cubic ordered Sr$_{0.5}$Ca$_{0.5}$Zr$_{0.5}$Ti$_{0.5}$O$_{3}$ [F-43m] | DFT-r2SCAN | Bader partial charge averaged over Sr sites: 1.64 e | Bader partial charge averaged over Ca sites: 1.66 e | Bader partial charge averaged over Zr sites: 2.63 e | Bader partial charge averaged over Ti sites: 2.37 e | Bader partial charge averaged over O sites: -1.38 e
orthorhombic Na$_{2}$NHSO$_{3}$ [Pccn] | DFT-r2SCAN | computed band-gap energy: 4.56 eV
triclinic CsAgTeF6 [P1] | DFT-r2SCAN | nearest-neighbour Te–F distance: 1.91 Å | nearest-neighbour Ag–F distance: 2.15 Å | nearest-neighbour Cs–F distance: 2.89 Å
tetragonal ScHfFeCo [P4mm] | DFT-r2SCAN | wavelength at the reflectance minimum: 440 nm | reflectance at the dip: 46 %